Calculated properties

monoclinic U<sub>2</sub>K<sub>5</sub>O<sub>4</sub>F<sub>9</sub> [C2/c] was studied in r²SCAN, where its mean atomic volume equals 17.0 Å³ per atom.